orthorhombic KInS [Pnma, orthorhombic]
functional: PBEsol
bulk modulus: 32 GPa

tetragonal CaPdSn [P4/nmm, tetragonal]
functional: PBEsol
bulk modulus: 56 GPa

tetragonal Y3Pt2Ga [P4/mmm, tetragonal]
functional: HSE12s
bulk modulus: 94 GPa

orthorhombic Pt2Cu3Ni3 [Fmmm, orthorhombic]
functional: MACE-MPA-0 (machine-learned potential)
bulk modulus: 175 GPa

cubic WMnNiAl [F-43m, cubic]
functional: MACE-MPA-0 (machine-learned potential)
bulk modulus: 188 GPa

RbCaCl3 [Pm-3m]
functional: AFQMC
bulk modulus: 29 GPa

PbFCl-type lanthanum fluoroselenide
functional: SevenNet-l3i5 (machine-learned potential)
bulk modulus: 86 GPa

monoclinic K2CdGeS4 [C2, monoclinic]
functional: PBEsol
bulk modulus: 26 GPa

orthorhombic Hf3TaPt8 [Immm, orthorhombic]
functional: MACE-MPA-0 (machine-learned potential)
bulk modulus: 188 GPa

orthorhombic Ga3AlBP5 [Imm2, orthorhombic]
functional: PBEsol
bulk modulus: 96 GPa

Mg4ZnSn [P4/mmm]
functional: PBEsol
bulk modulus: 42 GPa

tetragonal LaTaNbRu3 [I4/mmm, tetragonal]
functional: PET-OMat-S (machine-learned potential)
bulk modulus: 148 GPa

triclinic BeZnPb2Sb2As2 [P1, triclinic]
functional: PBEsol
bulk modulus: 51 GPa

cubic PtPdSi [F-43m, cubic]
functional: PBEsol
bulk modulus: 209 GPa

monoclinic Ti2HgBr4 [C2/m, monoclinic]
functional: BEEF-vdW
bulk modulus: 11 GPa

tetragonal Zr3FeRh2 [P4/mmm, tetragonal]
functional: SevenNet-0 (machine-learned potential)
remark: doubtful: it relaxed to a cell whose proportions differ from the given one's by over 8%
bulk modulus: 160 GPa

Mg4STe3 [Cm]
functional: PET-OMat-S (machine-learned potential)
bulk modulus: 38 GPa

triclinic Mg2Cd2Zn2Se3S3 [P1, triclinic]
functional: HSE06
bulk modulus: 58 GPa

trigonal TlGeSbCl6 [P312, trigonal]
functional: PET-OMat-S (machine-learned potential)
bulk modulus: 14 GPa

Rb4RhO4 [C2/m]
functional: PBEsol
bulk modulus: 29 GPa

tetragonal Ni2CuIn [P4/mmm, tetragonal]
functional: PBEsol
bulk modulus: 164 GPa

orthorhombic Ce2Zn2Al4SiGe [Amm2, orthorhombic]
functional: PET-OMat-S (machine-learned potential)
bulk modulus: 74 GPa

hexagonal Li5Ag [P-62m, hexagonal]
functional: HSE06
bulk modulus: 20 GPa

tetragonal HfPtPd2 [P4/mmm, tetragonal]
functional: HSE06
bulk modulus: 211 GPa